HSE06 on r2SCAN geometries predicts that a Ga atom (bonded to 4 O; 3.76 Å from the defect) at interstitial H (charge +1; as a hydroxyl; nearest metals Ga at 2.3 Å, Ga at 2.4 Å, Zn at 2.5 Å, Zn at 2.6 Å and Ga at 3.1 Å) in amorphous In-Ga-Zn-O (In:Ga:Zn = 1:4:1) (remark: such values missed their lab check; a learned potential made the glass) has a ⁷¹Ga quadrupole coupling constant (C_Q) of 10.3 MHz.
HSE06 on r2SCAN geometries predicts that a Ga atom (bonded to 6 O at 1.92 to 2.26 Å) in amorphous In-Ga-Zn-O (In:Ga:Zn = 2:3:1) (quenched structure 4, no defects) (remark: such values missed their lab check; a learned potential made the glass; the sign means little, as η is near 1) has a ⁷¹Ga quadrupole coupling constant (C_Q) of -11.9 MHz.
HSE06 on r2SCAN geometries gives a Ga atom (bonded to 4 O; 3.27 Å from the defect) at interstitial H (charge -1; as H on metal; nearest metals Zn at 1.7 Å, Ga at 1.7 Å, Ga at 2.6 Å, Ga at 2.6 Å and Ga at 3.3 Å) in amorphous Ga-Zn oxide (Ga:Zn = 5:1) (remark: such values missed their lab check; a learned potential made the glass; usually not the lowest form at this charge; the sign means little, as η is near 1) a ⁷¹Ga quadrupole coupling constant (C_Q) of -12.7 MHz.
HSE06 on r2SCAN geometries predicts that a Ga atom (bonded to 4 O at 1.81 to 1.88 Å) (the higher in coupling of 2 such) in gallium zinc oxide (amorphous, 1 Ga per 2 Zn) (quenched structure 3, no defects) (remark: such values missed their lab check; a learned potential made the glass) has a ⁷¹Ga quadrupole coupling constant (C_Q) of 12.5 MHz.
HSE06 on r2SCAN geometries gives a Ga atom (bonded to 4 O; 3.81 Å from the defect) at an O vacancy holding one H (charge +1; as H on metal; the missing O was bonded to 3 Ga; nearest metals Ga at 1.9 Å, Ga at 2.0 Å, Ga at 2.4 Å, Ga at 2.8 Å and Ga at 3.6 Å) in amorphous Ga2O3 (remark: such values missed their lab check; a learned potential made the glass) a ⁷¹Ga quadrupole coupling constant (C_Q) of 29.0 MHz.
HSE06 on r2SCAN geometries gives a Ga atom (bonded to 4 O at 1.82 to 1.90 Å) (the lower in coupling of 2 such) in gallium zinc oxide (amorphous, 1 Ga per 1 Zn) (quenched structure 7, no defects) (remark: such values missed their lab check; a learned potential made the glass) a ⁷¹Ga quadrupole coupling constant (C_Q) of 22.6 MHz.
LAK on r2SCAN geometries gives a Ga atom (bonded to 4 O; 3.03 Å from the defect) at interstitial H (charge -1; as a hydroxyl; nearest metals Ga at 2.5 Å, In at 2.7 Å, Ga at 2.8 Å, Ga at 3.0 Å and In at 3.1 Å) in indium gallium oxide (amorphous, 1 In per 2 Ga) (remark: such values missed their lab check; a learned potential made the glass; metals trap two of the electrons, and in HSE06 such forms are almost never as stable as charge +1) a ⁷¹Ga quadrupole coupling constant (C_Q) of 13.7 MHz.
r2SCAN predicts that a Ga atom (bonded to 4 O; 3.09 Å from the defect) at interstitial H (charge +1; as a hydroxyl; nearest metals Ga at 2.5 Å, Zn at 2.5 Å, Zn at 2.6 Å, In at 2.8 Å and Ga at 3.0 Å) in amorphous In-Ga-Zn-O (In:Ga:Zn = 1:2:1) (remark: such values missed their lab check; a learned potential made the glass) has a ⁷¹Ga quadrupole coupling constant (C_Q) of -14.0 MHz and a quadrupolar asymmetry parameter ηQ of 0.10.
r2SCAN gives a Ga atom (bonded to 4 O; 3.36 Å from the defect) at an O vacancy holding one H (charge +1; as H on metal; the missing O was bonded to 2 Ga and 1 Zn; nearest metals Ga at 1.8 Å, Ga at 1.8 Å, Zn at 2.6 Å, Zn at 3.2 Å and Ga at 3.4 Å) in amorphous In-Ga-Zn oxide (In:Ga:Zn = 1:3:6) (remark: such values missed their lab check; a learned potential made the glass) a ⁷¹Ga quadrupole coupling constant (C_Q) of 10.0 MHz and a quadrupolar asymmetry parameter ηQ of 0.19.
r2SCAN gives a Ga atom (bonded to 5 O; 3.70 Å from the defect) at an O vacancy holding one H (charge +1; as H on metal; the missing O was bonded to 2 In, 1 Ga and 1 Zn; nearest metals Ga at 1.9 Å, Zn at 2.1 Å, In at 2.3 Å, In at 2.7 Å and In at 3.2 Å) in amorphous In-Ga-Zn-O (In:Ga:Zn = 3:2:1) (remark: such values missed their lab check; a learned potential made the glass) a ⁷¹Ga quadrupole coupling constant (C_Q) of 26.3 MHz and a quadrupolar asymmetry parameter ηQ of 0.56.
r2SCAN gives a Ga atom (bonded to 5 O; 3.57 Å from the defect) at an O vacancy (charge +2; the missing O was bonded to 2 Ga and 1 Zn; nearest metals Zn at 1.9 Å, Ga at 1.9 Å, Ga at 3.0 Å, Zn at 3.3 Å and Ga at 3.5 Å) in gallium zinc oxide (amorphous, 2 Ga per 1 Zn) (remark: such values missed their lab check; a learned potential made the glass) a ⁷¹Ga quadrupole coupling constant (C_Q) of 15.8 MHz and a quadrupolar asymmetry parameter ηQ of 0.44.
HSE06 on r2SCAN geometries predicts that a Ga atom (bonded to 4 O at 1.81 to 1.87 Å) in indium gallium oxide (amorphous, 2 In per 1 Ga) (quenched structure 5, no defects) (remark: such values missed their lab check; a learned potential made the glass) has a ⁷¹Ga quadrupole coupling constant (C_Q) of -23.1 MHz.
r2SCAN predicts that a Ga atom (bonded to 4 O at 1.82 to 1.93 Å) in amorphous Ga-Zn oxide (Ga:Zn = 1:5) (defect-free, quenched sample 6) (remark: such values missed their lab check; a learned potential made the glass) has a ⁷¹Ga quadrupole coupling constant (C_Q) of 17.5 MHz and a quadrupolar asymmetry parameter ηQ of 0.59.
HSE06 on r2SCAN geometries gives a Ga atom (bonded to 4 O; 2.63 Å from the defect) at interstitial H (charge -1; as H on metal; nearest metals Ga at 1.5 Å, Ga at 2.2 Å, Ga at 2.6 Å, Ga at 3.2 Å and Ga at 3.3 Å) in indium gallium oxide (amorphous, 1 In per 5 Ga) (remark: such values missed their lab check; a learned potential made the glass; usually not the lowest form at this charge) a ⁷¹Ga quadrupole coupling constant (C_Q) of 28.7 MHz.
HSE06 on r2SCAN geometries predicts that a Ga atom (bonded to 5 O at 1.82 to 2.32 Å) in indium gallium oxide (amorphous, 1 In per 1 Ga) (quenched structure 8, no defects) (remark: such values missed their lab check; a learned potential made the glass) has a ⁷¹Ga quadrupole coupling constant (C_Q) of 20.6 MHz.
r2SCAN predicts that a Ga atom (bonded to 4 O; to 5 O without the defect; 2.31 Å from the defect) at an O vacancy with one H 3.0 Å away (charge -1; as H on metal; the missing O was bonded to 1 In, 1 Ga and 1 Zn; the metals nearest to the vacant site are Zn at 1.6 Å, In at 2.0 Å, Ga at 2.5 Å, Zn at 3.1 Å and Zn at 3.5 Å) in a-InGaZnO4 (cooling rate 270 K/ps) (remark: such values missed their lab check; a learned potential made the glass; it may ionize in a larger cell; metals trap two of the electrons, and in HSE06 such forms are almost never as stable as charge +1; includes a lasting rearrangement of the glass) has a ⁷¹Ga quadrupole coupling constant (C_Q) of 25.8 MHz and a quadrupolar asymmetry parameter ηQ of 0.53.
r2SCAN gives a Ga atom (with a share of the trapped electrons; neighbours O at 1.88, 1.90 and 1.95 Å; nearest metal In at 2.61 Å; 2.33 Å from the defect) at interstitial H (charge -1; as a hydroxyl; nearest metals Ga at 2.3 Å, In at 2.4 Å, Ga at 2.6 Å, In at 2.6 Å and In at 3.4 Å) in amorphous In-Ga oxide (In:Ga = 3:1) (remark: such values missed their lab check; a learned potential made the glass; it may ionize in a larger cell; metals trap two of the electrons, and in HSE06 such forms are almost never as stable as charge +1; the sign means little, as η is near 1) a ⁷¹Ga quadrupole coupling constant (C_Q) of 16.4 MHz and a quadrupolar asymmetry parameter ηQ of 0.87.
r2SCAN predicts that a Ga atom (bonded to 4 O; 2.84 Å from the defect) at an O vacancy holding one H (charge +1; as H on metal; the missing O was bonded to 2 Ga and 1 Zn; nearest metals Ga at 1.8 Å, Zn at 2.0 Å, Ga at 2.8 Å, Zn at 3.3 Å and Ga at 3.5 Å) in amorphous In-Ga-Zn-O (In:Ga:Zn = 1:3:2) (remark: such values missed their lab check; a learned potential made the glass; includes a lasting rearrangement of the glass) has a ⁷¹Ga quadrupole coupling constant (C_Q) of 22.7 MHz and a quadrupolar asymmetry parameter ηQ of 0.33.